First-principles data

Calculations on a Zn atom (bonded to 3 O and 1 H; to 4 O without the defect; 1.65 Å from the defect) at an O vacancy holding one H (charge -1; as H on metal; the missing O was bonded to 1 Ga and 3 Zn; nearest metals Ga at 1.7 Å, Zn at 1.9 Å, Zn at 2.1 Å, Zn at 2.3 Å and Ga at 3.5 Å) in amorphous Ga-Zn oxide (Ga:Zn = 1:2) with r²SCAN (remark: such values missed their lab check; a learned potential made the glass; metals trap two of the electrons, and in HSE06 such forms are almost never as stable as charge +1) yield a C_Q (e²qQ/h) of ⁶⁷Zn of 14.0 MHz and a quadrupole asymmetry parameter η of 0.13.
Calculations on an O atom (in C4H13N2OZr; bonded to H and Zr) of the adsorbed product of the step O-Zr(NMe2)3* + H2O → O-Zr(NMe2)2(OH)* + HNMe2 (earlier: Zr(NMe2)4 binds at O-H and loses NMe2 as HNMe2) on hydroxylated monoclinic HfO2(-111), with 2.3 terminal OH and 2.3 bridging OH per nm² (coverage 0.76 per nm²) with r2SCAN on r2SCAN+rVV10 geometries (remark: the product may have lower forms) yield a ground-state partial charge on O from Bader analysis of -1.31 e, a q$_{Bader}$(O) with the core hole (hole charge included) of -0.94 e and a number of electrons gained by the adsorbate on core-hole formation from Bader analysis, which overestimates the charge transfer of 0.24.
With r²SCAN, we obtain for an O atom (bonded to 2 Ga and 1 Zn; 3.62 Å from the defect) at an O vacancy holding one H (charge -1; as H on metal; the missing O was bonded to 1 In, 1 Ga and 1 Zn; nearest metals Ga at 1.6 Å, Zn at 1.7 Å, In at 2.5 Å, Zn at 3.2 Å and Ga at 3.2 Å) in amorphous In-Ga-Zn oxide (In:Ga:Zn = 1:2:1) (remark: such values missed their lab check; a learned potential made the glass; metals trap two of the electrons, and in HSE06 such forms are almost never as stable as charge +1) a ¹⁷O C_Q of 5.59 MHz and a quadrupole asymmetry parameter η of 0.34.
With r2SCAN+rVV10, we obtain for a C atom (in CH3; bonded to 3 H, and to Si of the surface) of reacted SiMe3(NHSiMe3) (split into C5H16NSi2 (on N and Si) and CH3 (on Si)) on pristine β-Si$_3$N$_4$(0001) (coverage 0.67 per nm²) (remark: the surface is metastable, as it has a lower form; other products may be lower) a shortest C–H bond length of 1.08 Å, a longest C–H bond length of 1.09 Å, a C–Si bond length to the surface of 1.85 Å and a z coordinate relative to the highest non-hydrogen atom of the slab without adsorbate of 1.4 Å.
Calculations on the aqueous cleavage of the Si-N bond of Si(NH2)F2-NHSiH3 (a cluster model of silicon nitride) by HO2⁻ (keeping its O-O bond) (3 further explicit waters, etchant at 1 mol/L, associative path) with ωB97M-V/SMD//B3LYP-D4 (remark: this method missed its lab check; ωB97M-V's Si-N barriers are far below those from measured etch rates) yield a ΔG‡ component at 25 °C from the electronic energy in vacuum of 75.7 kJ/mol, a continuum solvation term of the activation Gibbs energy ΔG‡ at 25 °C of -29.3 kJ/mol, a ZPE contribution to ΔG‡ at 25 °C of -12.4 kJ/mol, a thermal enthalpy term in the activation free energy at 25 °C of -2.3 kJ/mol and a −TΔS contribution to ΔG‡ at 25 °C of 4.5 kJ/mol.
With HSE06 on r2SCAN geometries, we obtain for an In atom (neighbours O at 2.09, 2.17, 2.18, 2.22 and 2.23 Å; H at 1.94 Å; nearest metal Ga at 3.09 Å; 1.94 Å from the defect) at an O vacancy holding two H (charge +2; as one H on metal and a hydroxyl; the missing O was bonded to 4 In; nearest metals In at 2.1 Å, In at 2.2 Å, In at 2.5 Å, In at 2.6 Å and Ga at 3.6 Å) in a-InGaO (In:Ga = 2:1) (remark: such values missed their lab check, which had only other elements; a learned potential made the glass) a ¹¹⁵In quadrupolar coupling constant C_Q of 83 MHz and a quadrupole asymmetry parameter η of 0.71.
Calculations on nitrogen vacancy near the Si$_3$N$_4$/GaN(1$\bar{1}$00) interface (0.5 Å into the GaN from interface 2, at a site bonded to 3 Ga + 1 Si) with HSE (remark: one site in one model; a metastable level; includes a wider rearrangement of the stack; involves a charge at which the stack's own anions bond to each other; not converged with the cell's size; this method missed its lab check) yield a defect level above the GaN VBM for a change of charge from +3 to +2 with atoms frozen in the initial-state geometry of 2.62 eV, a Franck-Condon shift in the final state of the +3 → +2 charge transition of 0.87 eV, a defect level above the GaN VBM for a change of charge from +2 to +3 with atoms frozen in the initial-state geometry of 0.99 eV, a Franck-Condon shift in the final state of the +2 → +3 charge transition of 0.76 eV and a mass-weighted distortion ΔQ (+3/+2) of 3.3 amu^½ Å.
With rev-vdW-DF2, we obtain for Ti diffusion in bulk Ru (remark: the same calculation in r2SCAN missed its lab check) a Q (formation + migration) of 5.04 eV.
With GGA-PBEsol, we obtain for diffusion of the pair of substitutional Al and a vacancy on Ti sites along the Σ5 (210)[001] symmetric tilt grain boundary in rock-salt TiN (remark: not checked against measurements) a point-defect segregation energy from bulk TiN (negative if exothermic) of -0.58 eV.
With GGA-PBEsol, we obtain for chlorine grain-boundary diffusion along the CSL Σ5 (210)[001] symmetric tilt boundary in face-centred cubic gold (remark: the same calculation in r2SCAN missed its lab check; may depend on the cell's width) an activation energy for diffusion along [1$\bar{2}$0] (including any defect formation energy) of 0.92 eV, an activation energy in the easiest direction minus the bulk value of -0.07 eV and a minimum Q$_{gb}$ plus segregation energy, relative to lattice diffusion of -0.96 eV.
Calculations on a Pca2_1 ZrO$_2$ (010) slab in vacuum (6 cation layers) (polar axis c, 1×2 cell, bare) with one-shot HSE06 on r2SCAN+rVV10 orbitals and geometries (remark: not checked against measurements; it may have no barrier to the lower form; only metastable) yield a specific surface energy (mean of both faces) of 1.69 J/m2 and an energy above the bulk monoclinic (P21/c) polymorph of 534.9 meV per cation.
With r2SCAN + T-matrix and Boltzmann transport, we obtain for Ti$_\text{i}$ in wurtzite aluminium nitride (charge +2, 2 unpaired electrons, no free-carrier scattering, 1e20 defects/cm³) (remark: this method missed its lab check on dopants that give free carriers; the defect's scattering is probably a little low; leaves out scattering by the defect's spin or reorientation) a mean inverse phonon lifetime at 2 THz from defect-induced force-constant changes alone of 0.38 ns⁻¹, a mean inverse phonon lifetime at 3 THz from defect-induced force-constant changes alone of 2.7 ns⁻¹, a mean inverse phonon lifetime at 4 THz from defect-induced force-constant changes alone of 17 ns⁻¹, a mean inverse phonon lifetime at 6 THz from defect-induced force-constant changes alone of 89 ns⁻¹, a mean inverse phonon lifetime at 8 THz from defect-induced force-constant changes alone of 150 ns⁻¹ and a mean inverse phonon lifetime at 12 THz from defect-induced force-constant changes alone of 220 ns⁻¹.
Calculations on an ordered monolayer of the thiol C12H26S (R-SH → RS* + H*, R = dodecyl, H* on a surface anion) on bare tetragonal SrTiO3(001), TiO2-ended with rev-vdW-DF2 (remark: this kind of calculation missed its lab check; at one density or more, protons moved, so the layer isn't quite the equation's product) yield a grafting density σ with the lower energy per molecule (tested at 3.3 and 4.95) of 4.95 molecules/nm².
Calculations on an ordered monolayer of the phosphonic acid C10H6F17O3P (R-PO(OH)2 → RPO3H* + H*, R = 1H,1H,2H,2H-perfluorodecyl, H* on a surface anion) on bare α-Al$_2$O$_3$(1$\bar{1}$02) slab (2.74 molecules per nm², 2 per cell) with r2SCAN+rVV10 on rev-vdW-DF2 geometries (remark: not checked against measurements; protons moved, so the layer isn't quite the equation's product) yield a per-molecule reaction energy ΔE$_r$ (from the uncoated surface and gaseous reactant, ΔE$_r$ < 0 favorable) of -5.09 eV.
Calculations on an O vacancy with one H 2.0 Å away (charge 0; as H on metal; the missing O was bonded to 4 Zn; the metals nearest to the vacant site are Zn at 1.9 Å, Zn at 1.9 Å, Zn at 2.3 Å, Zn at 2.4 Å and Zn at 3.4 Å) in a-InZnO (In:Zn = 1:5) with HSE06 on r2SCAN geometries (remark: not checked against measurements; a learned potential made the glass; it may ionize in a larger cell; this form is never the stable one in HSE06) yield a root-mean-square width of the entire electron spin resonance spectrum arising from indium, gallium and hydrogen hyperfine interactions of 6.9 mT, a standard deviation σ of the entire In, Ga and H hyperfine pattern in ESR after removing the nucleus with the largest contribution of 4.0 mT and a spin PR (fraction of the ~150-atom supercell) of 0.065.
With HSE, we obtain for Ru$_\text{i}$ in 4H-carborundum (net spin 0 μB at charge +2 and 1 μB at charge +1) a (2+/1+) thermodynamic transition level above the valence band edge of 2.10 eV and a (2+/1+) thermodynamic transition level below the conduction band edge of 1.04 eV.
Calculations on the reaction P=O + HCl → P(Cl)-OH of one molecule with one P=O bond in Si$_{28}$B$_6$P$_4$O$_{75}$ model of BPSG with three B and two P for every 14 Si (lowest found in a search over such bonds) with rev-vdW-DF2 on r2SCAN+rVV10 geometries (remark: the same calculation in r2SCAN+rVV10 missed its lab check on reaction energies; the glass is a bond-switching model) yield an energy of reaction from the separated gas molecule and glass, negative when energetically favored of 0.26 eV.
With r2SCAN+rVV10+SOC, we obtain for Cl on N's site beside a vacancy of N in free-standing monolayer h-BN (remark: such values missed their lab check) a (2+/1+) thermodynamic transition level above the valence band edge of -1.84 eV, a charge-state transition energy E(+2/+1) on the absolute vacuum scale of -7.88 eV, a (1+/0) thermodynamic transition level above the valence band edge of 0.80 eV, a charge-state transition energy E(+1/0) on the absolute vacuum scale of -5.24 eV, a (0/1−) thermodynamic transition level above the valence band edge of 3.16 eV and a charge-state transition energy E(0/-1) on the absolute vacuum scale of -2.88 eV.
Calculations on a surface Ti atom (bonded to 5 O, and to N of the adsorbate; 0.7 Å below the adsorbate-free surface's top heavy atom) beside intact adsorbed pyridine on pristine (101) facet of anatase TiO$_2$ (coverage 0.86 per nm²) with PBEsol ΔSCF on r2SCAN+rVV10 geometries (remark: less sure for a transition metal in a compound) yield a XPS chemical shift of Ti 2p3/2 from the substrate component of -0.01 eV.
With r2SCAN-D4/SMD//B3LYP-D4 with no outer waters, we obtain for the aqueous conversion of [Ba(C6H4O2)(OH)(H2O)6]⁻ (distorted capped square antiprismatic, singlet, ligand bound by 2 phenolic O) to [Ba(C6H4O2)(OH)(H2O)5]⁻ (dodecahedral, singlet, ligand bound by 2 phenolic O) (balanced by liquid water; ligand, in any protonation state: catecholate) (remark: not checked against measurements) a standard free energy change ΔG° at 25 °C of 0.7 kJ/mol.
Calculations on a C atom (in C12H33HfN4; bonded to 3 H and N; 1.6 Å above the adsorbate-free surface's top heavy atom; one of 2 alike) of reacted Hf(NEtMe)4 (turned into C12H33HfN4 (with H from the slab, on O)) on hydroxylated α-quartz SiO$_2$(0001) (9.7 geminal OH/nm²) (coverage 0.70 per nm²) with HSE06 ΔSCF on r2SCAN+rVV10 geometries (remark: not checked against measurements; other products may be lower) yield a C 1s CLS referenced to C bonded to 3 H and N in free Hf(NMeEt)4, average of 4 like atoms of -0.64 eV.
With HSE06 on r2SCAN geometries, we obtain for an O atom (bonded to 1 In, 1 Ga and 1 Zn; 3.32 Å from the defect) at an O vacancy (charge 0; the missing O was bonded to 2 In and 2 Ga; nearest metals Ga at 1.8 Å, In at 1.9 Å, Ga at 2.4 Å, In at 2.6 Å and Ga at 3.4 Å) in low-density amorphous InGaZnO$_4$ (5.53 g/cm³) (remark: such values missed their lab check; a learned potential made the glass) a ¹⁷O C_Q of 5.56 MHz.
With r²SCAN, we obtain for Ti diffusion along the coincidence interface of Ir(111) with Ti-terminated TiN(111) (matched at 16:13 surface cells, rotated by 13.9°, TiN strained by 0.8% and 0.8%) (remark: this method missed its lab check; an idealized interface) an E(substitutional Ti) − E(most stable Ti state there) of 0.00 eV.
Calculations on the Ti-O bond-breaking step in wet etching of TiO$_2$ (modeled by the Ti(OH)$_3$-OTi(OH)$_3$ cluster) by liquid water (3 further explicit waters, in pure water, hydrolysis) with ωB97M-V/C-PCM//B3LYP-D4 (remark: this method missed its lab check; the change with temperature is unreliable; the metal has fewer neighbors than in many solids, so may react far more easily than its film; the metal may hold too few waters; ωB97M-V's barriers on metals are below measured ones; forms with a further bridge, which can be much lower, were left out) yield a log₁₀(k$_{TST}$/s⁻¹) per bond (pure H₂O, 80 °C) of 4.4 and a log₁₀(k$_{TST}$/s⁻¹) per bond (pure H₂O, 160 °C) of 4.4.
With binary-encounter-Bethe (BEB) theory on G0W0 levels//ωB97X-D3(BJ), we obtain for gaseous Rh(SiH3)(CO)2 (name: dicarbonyl(silyl)rhodium) (remark: not checked against measurements) a total EI cross section (8 eV) of 0.000688 Å², a total EI cross section (10 eV) of 0.535 Å², a total EI cross section (12 eV) of 1.59 Å², a total EI cross section (15 eV) of 3.68 Å², a total EI cross section (20 eV) of 7.22 Å² and a total EI cross section (30 eV) of 12.4 Å².
With HISS, we obtain for N on O's site next to a vacancy of Ga in β-Ga2O3 (space group C2/m) (on the Ga site with 4 O neighbours at a mean 1.84 Å and the O site with 3 Ga neighbours at a mean 1.87 Å, net spin 1 μB at charge +1 and 2 μB at charge 0, in a metastable form at charge +1) (remark: it has rearranged away from the named sites; the same atoms are lower as another defect; one charge is never the lowest (negative U); one vibration describes it poorly; such barriers missed their lab check, and real ones can be far lower) a ΔE$_b$ for electron capture, q = +1 (classical, from potential energy curves along the configuration coordinate) of 0.93 eV.
Calculations on C at the Σ19 (331)[1-10] symmetric tilt grain boundary in fcc Cu (interstitial, 0.9 solute atoms per nm²) with PBEsol + Landauer transport (remark: the same calculation in r2SCAN missed its lab check on pure metals' clean boundaries; may not be converged) yield an impurity-induced excess boundary resistance (resistance × area) of 0.045 fΩ m², a specific resistance (resistance × area) of 0.297 fΩ m², an average probability of electron reflection of 25.6 % and a Landauer G/A of 0.8611 ×10¹⁵ S/m².
Calculations on the reaction cyclo[CCCHCHCHCH]* → CHCHCHCCCH* on Si-terminated hexagonal MoSi2(10-11) with r2SCAN+rVV10//rev-vdW-DF2 (remark: not checked against measurements) yield a reaction energy with each species adsorbed separately of 0.68 eV.
Calculations on Ga on Si's site near the interface of Si3N4 on the polar faces of Al0.25Ga0.75N (5.0 Å into the amorphous Si3N4 from interface 2, the N face, (000-1), of Al0.25Ga0.75N against Si3N4, at a site bonded to 4 N) with HSE (remark: one site in one model) yield an integrated spin density in charge state -1 of 0.00 Bohr magnetons, a shortest bond length of the Ga atom, to N, charge state -1 of 1.872 Å and an atomic charge of Ga in the intrinsic atomic orbital basis, charge state -1 of 0.94 e.
Calculations on the second intermediate in the aqueous cleavage of the In-O bond of In(OH)2(H2O)-OSi(OH)3 (a cluster model of a silicate of In) by HCl (3 further explicit waters, etchant at 1 mol/L, its parts already together, a path on which the metal first binds the new group; at this point: with the bond whole and a new group other than water on the metal) with B3LYP-D4/C-PCM yield a length of the In–O bond to the leaving group of 2.351 Å, a new-bond length d(In–Cl) of 2.487 Å and an angle between the newly formed bond and the leaving-group bond of 95 deg.
Calculations on interstitial B at the Σ3 (111)[1$\bar{1}$0] symmetric tilt grain boundary in NiAl with the CsCl structure (one solute atom per 0.57 nm²) with RPBE (remark: not checked against measurements; the fracture surfaces are metastable) yield a Rice-Wang change in cleavage work per impurity atom (negative when embrittling), impurity left in place on cleavage of -0.94 eV.
With ωB97M-V//ωB97X-D3(BJ), we obtain for the gas-phase protolysis Cu(iPr-amd) + (CH3)3CNH2 → Cu((CH3)3CNH) + HiPr-amd (HiPr-amd: N,N'-diisopropylacetamidine, iPr-amd: N,N'-diisopropylacetamidinate) (remark: this method missed its lab check on transition metals' reaction enthalpies) a reaction enthalpy ΔH$_r$ (298 K) of 69.0 kJ/mol, a Gibbs free energy of the products relative to the reactants at 100 °C and 1 bar of 62.2 kJ/mol, a Gibbs free energy of the products relative to the reactants at 200 °C and 1 bar of 60.4 kJ/mol, a Gibbs free energy of the products relative to the reactants at 300 °C and 1 bar of 58.6 kJ/mol and a Gibbs free energy of the products relative to the reactants at 400 °C and 1 bar of 56.8 kJ/mol.